Computed values

Compound & Space group & Functional & L* value & a* value & b* & C* (CIELAB color) \\
\hline
YRh$_{3}$P$_{2}$ & C2/m & r²SCAN & 77 & 0.00 & 3 & 4 \\
ZnSc6Se3S2 & C2/m & r²SCAN & 70 & 3 & 11 & 12 \\
TiIrSi & Pnma & r²SCAN & 76 & 1 & 3 & 3 \\
Ba$_{2}$RhPtBi$_{4}$ & Amm2 & r²SCAN+rVV10 & 73 & 1 & 4 & 4 \\
BaRuIn$_{2}$Ga & P4/mmm & r²SCAN & 74 & 3 & 0.00 & 3 \\
Y$_{8}$Ru$_{3}$Pt$_{2}$ & Cmmm & r²SCAN & 77 & -2 & 2 & 3 \\
Mg$_{2}$AgAu$_{4}$Zn & P4/mmm & r²SCAN & 92 & -1 & 0.00 & 1 \\
CaNi$_{2}$P$_{4}$ & I4/mmm & r²SCAN & 70 & -1 & 4 & 4 \\